First-principles data

MeOH adsorbed on hydroxylated monoclinic ZrO2(-111), with 2.3 terminal OH, 2.3 bridging OH and 2.3 H2O per nm², coverage 0.75 per nm², intact by HSE06-D3//r2SCAN+rVV10 (remark: not checked against measurements) -> ΔE_ads (negative means binding) -1.11 eV
the reaction PhMe* → cyclo[C(CH2)CHCHCHCHCH]* + H* on Mo(110) by harmonic transition-state theory on RPBE//rev-vdW-DF2 -> base-10 logarithm of the reactive sticking coefficient at 300 °C -0.3